DFT results

| crystal | space group | method | atomic volume [Å³ per atom] |
|---|---|---|---|
| AsGa3Sb2 | I-4m2 | GGA-PBEsol | 26.6 |